Calculations on a Cl atom (bonded to Al, and to Zr of the surface) of intact adsorbed AlCl3 on hydroxylated m-ZrO₂(-111) slab with 4.5 bridge-bonded OH per nm² of surface (θ = 0.75 nm⁻²) with HSE06 ΔSCF on r2SCAN+rVV10 geometries (remark: not checked against measurements; a bond of the surface opens) yield a core-level Cl 2p3/2 binding-energy shift (relative to Cl bonded to Al in gaseous AlCl3) of -2.91 eV.
Calculations on a palladium substitutional on silicon in β-silicon nitride (charge +1, spin 1/2, about Cs symmetry, nucleus: Si with 4 N at 1.71 to 1.75 Å, 3.13 Å from the atom with the most spin) with PBEsol on HSE06 geometries yield a net spin on the atom (in its Voronoi cell) of 0.004 electrons.
Calculations on InP (F-43m) at a substitutional Ca doping level of 3.1×10²⁰ cm⁻³ (In-site dopant fraction x = 1.56%) (periodic dopant array, charge state q = 0, cell fixed to the undoped r2SCAN+rVV10 lattice, no SOC) with TASK on r2SCAN geometries (remark: not checked against measurements) yield a dopant scattering potential for holes (rms matrix element times cell volume, between states 0.46 Å⁻¹ apart and 0.16 eV from the band edge) of 28 eV Å³.
Calculations on gaseous NbF4Cl (name: chlorotetrafluoroniobium) with G0W0@ωB97X-D3(BJ)//ωB97X-D3(BJ) (remark: not checked against measurements) yield a binding energy of occupied level 1 (counted from the highest, with levels of like energy grouped) of 13.1 eV, a binding energy of occupied level 2 (counted from the highest, with levels of like energy grouped) of 13.4 eV, a binding energy of occupied level 3 (counted from the highest, with levels of like energy grouped) of 14.5 eV, a binding energy of occupied level 4 (counted from the highest, with levels of like energy grouped) of 14.9 eV, a binding energy of occupied level 5 (counted from the highest, with levels of like energy grouped) of 15.3 eV and a binding energy of occupied level 6 (counted from the highest, with levels of like energy grouped) of 15.5 eV.
With PW6B95-D3(BJ)//ωB97X-D3(BJ), we obtain for the gas-phase protolysis Sc(Me-amd)Cp2 + HCl → Sc(Me-amd)CpCl + CpH (Me-amd: N,N'-dimethylacetamidinate) (remark: the same calculation in ωB97M-V missed its lab check on transition metals' reaction enthalpies) a reaction enthalpy at 298 K of -22.5 kJ/mol.
With r²SCAN, we obtain for an O atom (bonded to 4 In; 3.14 Å from the defect) at an O vacancy with one H 2.5 Å away (charge -1; as H on metal; the missing O was bonded to 3 In; the metals nearest to the vacant site are In at 1.7 Å, In at 2.0 Å, In at 2.5 Å, In at 3.3 Å and In at 4.0 Å) in am-In₂O₃ (remark: not checked against measurements; a learned potential made the glass; it may ionize in a larger cell; metals trap two of the electrons, and in HSE06 such forms are almost never as stable as charge +1; without the cell's charged background, about 0.2 eV higher per unit of positive charge; with the core hole its sign may differ) an initial-state O 1s binding-energy shift (relative to its element's mean in the defect-free film) of 0.00 eV and an initial-state O 1s binding-energy shift (relative to the same atom without the defect) of -0.11 eV.
Calculations on planar-constrained hexagonal h-GaN with 4.17% of the cations replaced by Be and 4.17% by Hf (zero external stress, random alloy modelled by one Ga₄₄Be₂Hf₂N₄₈ SQS) with r2SCAN+rVV10 yield a volume per cation site of 22.26 Å³ and a c/a ratio of 1.433.
Calculations on B on Sb's site in Al2SbAs (P-4m2) (an ordered alloy) with r2SCAN+rVV10 yield a distance from the B atom to its nearest neighbour, Al (charge -1) of 2.12 Å and a displacement of the B atom from the lattice site (charge -1) of 0.06 Å.
With harmonic transition-state theory on RPBE//rev-vdW-DF2, we obtain for the reaction Zr(N(CH3)2)4* → Zr(CH3NCH2)(N(CH3)2)3* + H* on Al-terminated D023-ZrAl3(110) (remark: the barrier may be too low, as DFT didn't follow the whole path) a log10 of the forward rate constant in s⁻¹ (200 °C) of 4.7, a log10 of the forward rate constant in s⁻¹ (300 °C) of 6.2, a log10 of the forward rate constant in s⁻¹ (400 °C) of 7.2, a log10 of the backward rate constant in s⁻¹ (300 °C, per site at unit coverages) of 3.4 and a log10 of the reaction probability per collision from the gas (300 °C) of -16.8.
With HSE06, we obtain for a zinc substitutional on gallium complexed with a magnesium substitutional on gallium in beta-gallium oxide (charge 0, spin 1, on the Ga site with 4 O at a mean 1.84 Å and the Ga site with 6 O at a mean 2.00 Å, about C1 symmetry, nucleus: Mg with 6 O at 2.01 to 2.13 Å, part of the defect, 2.07 Å from the atom with the most spin) (remark: the ground state is unsure; the isotropic part lacks core polarization) an isotropic ²⁵Mg hyperfine coupling a of 1.10 MHz and an axial ²⁵Mg hyperfine coupling b (A∥ = a + 2b) of -0.14 MHz.
With PBEsol on HSE06 geometries, we obtain for an yttrium substitutional on hafnium complexed with an yttrium substitutional on hafnium in m-hafnium oxide (charge -1, spin 1/2, about C1 symmetry, nucleus: Hf with 7 O at 2.04 to 2.26 Å, 3.89 Å from the atom with the most spin) (remark: a lower, rearranged state exists) a net spin on the atom (in its Voronoi cell) of -0.001 electrons.
Calculations on a C atom (bonded to 3 H and C; one of 4 alike) of intact adsorbed Hf(OEt)4 on SiO₂(101) (α-cristobalite, single SiOH: 4.9 nm⁻²) (θ = 0.61 nm⁻²) with PBEsol ΔSCF on r2SCAN+rVV10 geometries (remark: not checked against measurements; at best metastable, as a reacted form is lower) yield a core-level C 1s binding-energy shift (relative to C bonded to 3 H and C in gaseous Hf(OEt)4) of -0.28 eV.
Calculations on hydrogen interstitial defect in amorphous In-Hf-Zn oxide of metal composition In:Hf:Zn = 3:1:2 (charge -1, with H bonded to Zn at 1.96 Å, Hf at 2.05 Å, Hf at 2.15 Å, In at 2.37 Å, and 2.29 Å from the nearest O) with r²SCAN (remark: a learned potential made the glass; this method's wavenumbers just missed their lab check) yield a highest harmonic wavenumber of H of 1345 cm-1 and a Bader charge of H of -0.59 e.
Calculations on a Ga atom (bonded to 4 O; 2.00 Å from the defect) at an O vacancy (charge +2; the missing O was bonded to 1 In and 2 Ga; nearest metals Ga at 2.0 Å, In at 2.4 Å, Ga at 3.0 Å, Ga at 3.1 Å and Ga at 3.2 Å) in amorphous In-Ga-Zn oxide (In:Ga:Zn = 1:2:1) with HSE06 on r2SCAN geometries (remark: such values missed their lab check; a learned potential made the glass) yield a quadrupole coupling C_Q of ⁷¹Ga of -20.4 MHz.
With HSE06, we obtain for (V_O + N) near the interface of GaN(0001) with overlying Al₂O₃ (0.8 Å into amorphous Al₂O₃ from interface 1 (Ga face, (0001), of GaN)) (remark: one site in one model; a lower structure may be missing; not checked against measurements) a binding energy (positive if bound) relative to a free N atom (Fermi level at the VBM of GaN) of 1.97 eV and a binding energy (positive if bound) relative to a free N atom (Fermi level at mid-gap of GaN) of 4.48 eV.
With ωB97M-V/C-PCM//B3LYP-D4, we obtain for the aqueous cleavage of the Ti-N bond of Ti(OOH)(OH)2-NHTi(OH)3 (a cluster model of titanium nitride in peroxide) by H3PO4 (with 3 extra explicit water molecules and 1 M etchant, route where the new group first attaches to the metal) (remark: this method missed its lab check; the change with temperature is unreliable; the metal has fewer neighbors than in many solids, so may react far more easily than its film; the metal may hold too few waters; ωB97M-V's barriers on metals are below measured ones; forms with a further bridge, which can be much lower, were left out) a log10 of the Eyring rate per bond in s⁻¹ (80 °C, 1 mol/L of etchant) of 7.1 and a log10 of the Eyring rate per bond in s⁻¹ (160 °C, 1 mol/L of etchant) of 8.3.
With r2SCAN with a full core hole, we obtain for an O atom (of a hydroxyl; neighbours Zn at 1.99 Å (which has 4 O), Ga at 2.01 Å (4 O), Zn at 2.25 Å (4 O); H at 0.992 Å; 0.99 Å from the defect) at interstitial H (charge +1; as a hydroxyl; nearest metals Zn at 2.4 Å, Ga at 2.4 Å, Zn at 2.6 Å, In at 2.7 Å and Ga at 3.3 Å) in non-crystalline In–Ga–Zn oxide with [In]:[Ga]:[Zn] = 1:1:4 (1 eV broadening, energies calibrated against the measured ZnO peak) (remark: not checked against measurements; a learned potential made the glass; includes a lasting rearrangement of the glass) a peak cross-section of the O K-edge absorption (the only peak) of 1.79 Mb.
With r2SCAN+rVV10//rev-vdW-DF2, we obtain for solid Al(hmds)2(C7H13N)H (C7H13N has SMILES C1CN2CCC1CC2) (molecular crystal, space group P-1, 2 formula units per primitive cell, hypothetical packing copied from the Ga analogue) (remark: the same calculation in rev-vdW-DF2 missed its lab check on differences between like compounds; melting and decomposition are ignored) a log10 of the vapor pressure in Pa (25 °C) of -8.3, a log10 of the vapor pressure in Pa (200 °C) of 1.0, a log10 of the vapor pressure in Pa (250 °C) of 2.5, a log10 of the vapor pressure in Pa (300 °C) of 3.7 and a sublimation temperature at a vapor pressure of 1 Torr of 511 K.
Calculations on Oᵢ migration in orthorhombic zirconium disilicide (ZrSi₂) (Cmcm) with RPBE on rescaled r2SCAN geometries (remark: not checked against measurements; an unconverged hop may be higher) yield a migration barrier for diffusion in three dimensions (without zero-point energy) of 1.23 eV and a migration barrier for diffusion in three dimensions (with zero-point energy from r2SCAN) of 1.21 eV.
Calculations on an As vacancy with added H near the interface of Al2O3 on cation-terminated In0.5Ga0.5As(001) (2.0 Å into the In0.5Ga0.5As from interface 1, the upper cation-terminated (001) face of In0.5Ga0.5As against Al2O3) with HSE06 (remark: one site in one model; a metastable level; the passivant doesn't stay bonded at the defect; includes a wider rearrangement of the stack; its depth differs with its charge; this method missed its lab check) yield a transition level above valence band of In0.5Ga0.5As (+2/+1) of 0.48 eV.
With HSE06 ΔSCF on r2SCAN geometries, we obtain for a Zn atom (with a share of the trapped electrons; neighbours O at 1.90 and 2.01 Å; nearest metal In at 2.55 Å; 1.17 Å from the defect) at an O vacancy (charge 0; the missing O was bonded to 1 In and 2 Zn; nearest metals Zn at 1.2 Å, In at 1.8 Å, Zn at 2.5 Å, Zn at 3.3 Å and Zn at 3.3 Å) in non-crystalline In–Ga–Zn oxide with [In]:[Ga]:[Zn] = 2:1:3 (remark: not checked against measurements; a learned potential made the glass) a core-level Zn 2p binding-energy shift (relative to its element's mean in the defect-free film) of 0.60 eV.
Calculations on an O atom (bonded to 1 Ga and 3 Zn; 3.12 Å from the defect) at interstitial H (charge +1; as a hydroxyl; nearest metals Zn at 2.4 Å, Zn at 2.4 Å, Zn at 2.4 Å, Zn at 2.7 Å and Ga at 2.7 Å) in amorphous Ga-Zn-O with Ga:Zn = 1:1 with r²SCAN (remark: such values missed their lab check; a learned potential made the glass) yield a quadrupole coupling C_Q of ¹⁷O of -3.23 MHz and a field-gradient asymmetry η of 0.60.
Calculations on a tantalum substitutional on titanium in orthorhombic titanium monosilicide (TiSi) (Pnma) (element-rich limits at μi = μi(pure element) or where a vacancy formation energy reaches zero, other compounds neglected) with PBEsol on r2SCAN geometries (remark: not checked against measurements) yield a solution energy (Ti-rich, Ta from bulk Ta) of 0.51 eV and a solution energy (Si-rich, Ta from bulk Ta) of -1.20 eV.
With transition-state theory on r2SCAN+rVV10, we obtain for an isolated In atom on the clean (10-10) surface of wurtzite-phase ZnO (remark: this method missed its lab check on barriers; may depend on the cell and k-mesh) a rate per path of hopping in the second easiest direction (25 °C) of 5.7e-09 s⁻¹, a rate per path of hopping in the second easiest direction (100 °C) of 7.9e-05 s⁻¹, a rate per path of hopping in the second easiest direction (250 °C) of 4.1 s⁻¹ and a rate per path of hopping in the second easiest direction (400 °C) of 1700 s⁻¹.
With PBE0-D3(BJ)/SMD//B3LYP-D4, we obtain for the water-phase oxidation of Si-H in the SiGe model cluster SiH₂(GeH₃)-H by H₂O₂ with NH₃ (3 extra explicit H2O, preassociated etchant at 1 mol/L, multistep oxidation) (remark: this method missed its lab check; the change with temperature is unreliable) a log10 of the Eyring rate per bond in s⁻¹ (80 °C, 1 mol/L of preassociated etchant) of -2.7.
With rev-vdW-DF2, we obtain for HCl* decomposition into Cl* and H* on the Si-terminated (10-12) surface of NbSi₂ precovered with 13.7 O atoms per nm² (periodic surface cell of 1.53 square nanometres) (remark: this method missed its lab check on clean surfaces' barriers; the surface itself rearranges; the layer rearranges into a lower form than its reference; the layer has a lower arrangement that the search missed; counts from the reactant's rearranged layer; the top may be too high, as its layer is in a higher form than the reactant's; may include a further rebuilding of the surface; a lower path, on which other bonds change too, may exist; no saddle, as the path falls straight to the products) an energy of the proposed path's top above the separately adsorbed products of 2.31 eV.
Calculations on manganese in an interstitial position in monoclinic arsenic triselenide (As₂Se₃) (C2/m) with HSE06 (remark: a lower state may be missing; a further charge may be stable; this method missed its lab check) yield a highest stable charge of 2 e and a lowest stable charge of -1 e.
Calculations on Cl/Si₀.₅Ge₀.₅(100)-(2×1) (one Cl per dimer atom) + 13.1 O(ads) per nm² (in-plane supercell area: 1.23 nm2) with HSE06//r2SCAN+rVV10 (remark: a rebuilt layer, which a real surface needn't reach; one random arrangement of the alloy; r2SCAN+rVV10 missed its lab check on level shifts) yield a shift of the vacuum level from the unmodified surface (against the potential deep in the slab) of -0.18 eV.
Calculations on NiCp2 adsorbed on Ni/Si-terminated NiSi(111) precovered with 5.2 CH3 per nm² (periodic surface cell of 1.54 square nanometres) with rev-vdW-DF2 (remark: this method missed its lab check on clean surfaces) yield an adsorption energy (negative if bound) of -0.54 eV and a change in adsorption energy from the clean surface (positive if weaker) of 1.37 eV.
Calculations on Cl occupying the oxygen site in amorphous 5:1:3 In-Ga-Zn oxide with DD-PBE0 (remark: a learned potential made the glass; not checked against measurements; the sites that gave a value needn't be typical) yield a standard deviation over sites of the reaction energy of filling the O vacancy (from ½Cl2, charge 0 when empty and +1 when filled, Fermi level at the conduction band minimum) of 0.67 eV and a standard deviation over sites of the reaction energy of filling the O vacancy (from ½Cl2, charge +2 when empty and +1 when filled, Fermi level at the conduction band minimum) of 1.03 eV.
Calculations on hydrogen out-diffusion at the Si-terminated MnP-type RhSi(011) surface (axis order b < a < c, weakest-bound atom of the adsorbed H layer, 10.1 nm⁻² or 8 per cell, with the others on the surface, most stable site (depth 2.15–4.3 Å) to most stable site (depth ≤ 2.15 Å)) with rev-vdW-DF2 (remark: not checked against measurements) yield an overall barrier (without zero-point energy) of 0.35 eV, a zero-point correction to the barrier of -0.02 eV and a rate prefactor (300 °C) of 1.1e+13 s⁻¹.
Calculations on the recoil ejection of P from the surface of bare InP(110) (kick 25° from the outward normal at a random open azimuth to the P atom, which has 3 P-In bonds to the surface and lies 0.01 Å below the highest atom, 1.47 nm² cell at 0 K) with r2SCAN molecular dynamics (remark: not checked against measurements) yield a threshold recoil energy of 7.09 eV and a ratio of the threshold recoil energy to the frozen-atom removal energy of 1.31.